First-principles data

| crystal | space group | case | theory | remark | result |
|---|---|---|---|---|---|
| MgSn | P-6m2 | - | PBEsol+SOC | doubtful | mean Fermi velocity ⟨v_F⟩ 11.68 10⁵ m/s |
| Pd3Zn | Pm-3m | - | PBEsol+SOC | - | mean Fermi velocity ⟨v_F⟩ 3.394 10⁵ m/s |
| BaYAu2 | P4/mmm | - | LAK | - | mean Fermi velocity ⟨v_F⟩ 4.555 10⁵ m/s |
| NbRuMo2 | F-43m | - | LAK | doubtful | mean Fermi velocity ⟨v_F⟩ 3.380 10⁵ m/s |
| NiAs-type ScTe | - | +1% [1-100] uniaxial strain | AM05 | doubtful | mean Fermi velocity ⟨v_F⟩ 2.902 10⁵ m/s |
| L12 Pd3Ag | - | -1.5% equibiaxial strain in (001) | MN12-SX | doubtful | mean Fermi velocity ⟨v_F⟩ 6.434 10⁵ m/s |
| Li3Te | Pm-3m | - | TM | doubtful | mean Fermi velocity ⟨v_F⟩ 7.802 10⁵ m/s |
| ordered Ta0.5Nb0.5Mo | Fm-3m | - | DFT-LDA | - | mean Fermi velocity ⟨v_F⟩ 7.880 10⁵ m/s; energy relative to the P4/mmm phase 1.61 meV per atom |
| RhPtZnGa | Pmmm | - | DFT (PBEsol) | doubtful | mean Fermi velocity ⟨v_F⟩ 5.826 10⁵ m/s |
| Sr2Ag | I4/mmm | - | r2SCAN meta-GGA | - | mean Fermi velocity ⟨v_F⟩ 4.289 10⁵ m/s; directionally averaged bare plasma frequency 4.135 eV; free-carrier plasma energy in the ab plane 4.054 eV; c-axis unscreened plasma energy 4.294 eV; directionally averaged resistivity–mean free path product 17.07 10⁻¹⁶ Ω m²; ab-plane ρ × λ 16.75 10⁻¹⁶ Ω m² |
| SrSbAs | P3m1 | - | WC | doubtful | mean Fermi velocity ⟨v_F⟩ 5.921 10⁵ m/s |
| Zr2RuZn | P4/mmm | - | revTPSS | doubtful | mean Fermi velocity ⟨v_F⟩ 3.517 10⁵ m/s |